First-principles data

Crystal & Space group & Functional & Remark & Maximum zone-center phonon frequency (no LO-TO splitting) [cm-1] \\
\hline
monoclinic BiSbSTe$_{2}$ & C2/m & MACE-MPA-0+D3(BJ) (machine-learned potential) & without LO-TO splitting & 231 \\
rhombohedral scandium aluminate & R3c & SevenNet-l3i5 (machine-learned potential) & without LO-TO splitting & 683 \\
Li2CaSi & P4/mmm & SevenNet-l3i5 (machine-learned potential) & without LO-TO splitting & 380 \\
ordered Hf₀.₅Ti₀.₅GaAs & C2 & MACE-MPA-0 (machine-learned potential) & without LO-TO splitting & 199 \\